DFT results

Task: estimate the PBE result for t-hafnia.
Answer: computed E_g^dir 4.807 eV
In the lab, HfO2 (phase not stated) shows a smallest direct gap of 5.9 eV.

Task: estimate the HSE06 result for lithium hexafluorostannate in #162 (-0.5% [112̄0] uniaxial strain).
Answer: computed E_g^dir 7.387 eV

Q: What does PBE give for WV3O8 in Pmmm (+6.75% shear strain between [010] and [001])?
A: The net magnetic moment μ is 0.35 μB per atom.

Q: What does MACE-MPA-0 (machine-learned potential) give for Ba₃Ti₂SnO₉ in #65 (-2% biaxial strain parallel to (001))?
A: The strain energy per atom is 10.72 meV atom⁻¹ and the average in-plane stress (tensile positive) is -6.641 GPa.